crystal  space group  case  theory  remark  result
surface-bound NH₂ layer on (010)-oriented ScSi with scandium–silicon termination (unit cell with c < a < b)  -  1.16 nm² of surface per periodic cell  rev-vdW-DF2  not checked against measurements; the surface itself rearranges; lies above a mixture of thinner and denser layers in rev-vdW-DF2  adsorbate formation energy averaged over the layer, 11.2 nm⁻², with chemical potentials set by NH₃(g) and H₂(g) -0.74 eV
α-cristobalite SiO₂(101) terminated by 4.9 non-geminal single silanol groups per nm²  -  reaction O-Hf(MeCp)2(OMe)* → O-HfH(MeCp)2* + H2C=O (β-hydride elimination; following O-H* + Hf(MeCp)2Me(OMe) → O-Hf(MeCp)2(OMe)* + CH4; the grafted Hf is bonded to one O of the surface), cell cross-section 1.63 nm² parallel to the surface  RPBE//r2SCAN+rVV10  not checked against measurements  reaction energy ΔEr to the isolated products 1.67 eV; reaction energy ΔE before by-product desorption, products adsorbed 1.75 eV; E_des (product) -0.08 eV
Mo₅As₄  I4/m  relaxed using the r2SCAN functional  r2SCAN + SOC + Boltzmann transport with a constant mean free path  not checked against measurements  orbital MR (B ⊥ I, Bλ = 100 T nm, three-axis average) 1.1 %; orbital MR (B ⊥ I, Bλ = 1000 T nm, three-axis average) 34 %; longitudinal orbital magnetoresistance Δρ/ρ at Bℓ = 100 T nm, averaged over three axes 0.67 %; longitudinal orbital magnetoresistance Δρ/ρ at Bℓ = 1000 T nm, averaged over three axes 23 %
HfSiO₄ on (001) silicon  -  O atom (bonded to 2 Si at 1.62 to 1.63 Å with an angle of 124°; 3.0 Å into the amorphous HfSiO4 from the interface) in a stack  PBEsol ΔSCF on HSE06 geometries  atoms' shifts narrowly missed their lab check; one small model of the interface  core-level shift (CLS) of O 1s from its mean binding energy at interior sites of the amorphous HfSiO₄ 0.57 eV; initial-state O 1s CLS (vs. a-HfSiO₄ interior average) 0.14 eV; final-state part of the O 1s CLS (vs. a-HfSiO₄ interior mean) 0.43 eV